HSE06 run on MgPd3Cu2 (P-3m1), +4.5% biaxial strain in the (10-10) plane finished: calculated band gap E_g = 0.00 eV
HSE06 run on Pd5Bi (Cmme) finished: DOS near E_F (about ±0.4 eV) = 0.424 states/eV per atom
PBEsol run on ordered LiGa₁.₅Al₀.₅In (Immm) finished: DOS near E_F (about ±0.2 eV) = 0.359 states/eV per atom
HSE06 run on KClF₆ (R3̄m) finished: volume per atom = 15.8 Å³ per atom
r2SCAN run on Co₂O₃ (Ia3̄), at the lattice parameters of Mn₂O₃ finished: nearest-neighbor distance averaged over all atoms = 1.918 Å, average nearest-neighbor distance at the 6-coordinate Co site = 2.026 Å
r2SCAN run on InAl₅SbAs₅ (P3m1), pressurized to 2 GPa finished: volume per atom = 24.1 Å³ per atom
HSE06 run on Zn₂CuGaSe₄ (Amm2) (remark: doubtful: it includes the strain energy of another functional's geometry) finished: configurational energy (I4̄2m ordering taken as zero) = 49.45 meV per atom
PBEsol run on ordered ScGa₂Al₀.₅In₀.₅O₆ (C2), -2% strain applied along the [100] axis finished: volume per atom = 11.3 Å³ per atom
rev-vdW-DF2 run on Al6Se5S (P3m1), -1.5% biaxial strain in the (0001) plane finished: hole effective mass m_h* harmonically averaged over directions = 0.447 m₀, ΔE vs. the undeformed cell = 4.172 meV per atom, avg. in-plane stress (+ = tension) = -1.805 GPa
HISS run on monoclinic WO₃ (P2₁/c), sheared by +3% between the [010] and [001] axes finished: calculated band gap E_g = 3.50 eV [observed: unstrained WO3 (monoclinic, P21/c): band gap 2.8 eV]
r2SCAN+rVV10 run on Ni₄InSn₂Sb (Pmm2), at the lattice parameters of Au₄InSn₂Sb (remark: doubtful: a control may not isolate what it is meant to, or may not be quite as described) finished: DOS near E_F (about ±0.2 eV) = 0.870 states/eV per atom
PBEsol run on ScTiPbN (P6₃mc) finished: volume per atom = 15.8 Å³ per atom
r2SCAN run on Mg₂Hg₃Zn₂Te₇ (R3m), -1.5% (101̄0) biaxial strain finished: ΔE vs. the undeformed cell = 3.273 meV per atom, avg. in-plane stress (+ = tension) = -1.036 GPa
HSE06 run on KIBr (Cm) finished: calculated smallest valence-to-conduction band gap at the same k-point = 1.903 eV
PBEsol+SOC run on CrIr₂Zn (P4/mmm) finished: calculated band gap E_g = 0.00 eV
optB88-vdW run on Pd2CuSn4 (R-3m), +1% biaxial strain in the (11-20) plane finished: DOS near E_F (about ±0.2 eV) = 0.384 states/eV per atom